ordered Ta₀.₂Nb₀.₈N (P6̄m2)
functional: PW91
N(E) within ~0.2 eV of E_F: 0.105 states/eV per atom

ordered Hf₀.₅Ti₀.₅GeSi (C2), uniaxially strained by +1.6% along [001]
functional: PBEsol
N(E) within ~0.2 eV of E_F: 0.354 states/eV per atom

Hf3TiGe4 (Cmmm)
functional: PBEsol
V/N: 18.7 Å^3/atom

ordered Hf₁.₅Zr₀.₅NbN₃ (P3m1)
functional: PBE
theoretical band gap: 0.00 eV

Na₅MnO₅ (C2/c), nonmagnetic calculation
functional: PBE+U
ΔE vs. FM start: 1657 meV per Mn atom

Ca₂ZrVS₆ (P3̄m1)
functional: PBE
V/N: 22.7 Å^3/atom

YAl₃O₆ (R3)
functional: r2SCAN
average electron effective mass: 0.47 m_0

Si₇C (P4̄3m), +3% strain along [001], no Poisson relaxation
functional: GFN1-xTB (tight binding)
N(E) within ~0.2 eV of E_F: 0.142 states/eV per atom
strain energy per atom: 8.034 meV atom⁻¹
longitudinal stress in uniaxial tension (+) or compression (−): 4.441 GPa

SnSi₂O₆ (C2)
functional: HSE06
theoretical minimum direct band gap: 5.272 eV

AgHfS₂ (R3m)
functional: r2SCAN
V/N: 19.2 Å^3/atom

Co₂Cu (I4/mmm)
functional: LDA
magnetic moment: 1.10 μB per atom

GeP, sheet
functional: GLLB-SC
remark: doubtful
average electron effective mass: 0.28 m_0